Calculated properties

Tl3CrO4 (space group P2_1, monoclinic) by r2SCAN+U (remark: the magnetic order is undecided) → magnetic moment 0.12 μB/atom
Tl2GeSiTe4 (space group I-42m, tetragonal) by r2SCAN+rVV10 → formation energy -0.18 eV/atom
RbCdAs (space group P4/nmm, tetragonal) by HSEsol → calculated band gap 0.72 eV
Ba2SmBiO6 (space group C2/m, monoclinic) by DFT (PBE) → density 7.22 g/cm³, energy above competing phases -69 meV/atom
Sr2CrWO6 (space group I4/mmm, tetragonal) by r2SCAN meta-GGA → formation energy -2.81 eV/atom
CdI2-type ZrSe2 by r2SCAN+rVV10 → formation energy -1.57 eV/atom
La2Pt3 (space group P4/mbm) by r2SCAN meta-GGA → density 12.43 g/cm³, energy above competing phases 86 meV/atom, cohesive energy 6.11 eV/atom, states at Fermi level 0.46 per eV per atom
Ba3Sn2O5(OH)4 (space group C2/m, monoclinic) by r2SCAN+rVV10 → shear modulus 54 GPa, Young's modulus 138 GPa
NaAg(CN)2 (space group P63/mmc) by r2SCAN meta-GGA → density 2.94 g/cm³, energy above competing phases 230 meV/atom, cohesive energy 4.81 eV/atom
Hg2Pd2Se3S (space group P1, triclinic), start: r²SCAN by G0W0 from r2SCAN → least direct gap by G0W0 from r2SCAN 1.65 eV, excess of the least direct gap over the band gap by G0W0 from r2SCAN 0.48 eV
ZrTaRu2Sb2 (space group I-42d, tetragonal) by DFT (PBE) → volume 20.5 Å³/atom
PbF3 (space group R-3, rhombohedral) by r2SCAN meta-GGA → shear modulus 7 GPa, Young's modulus 16 GPa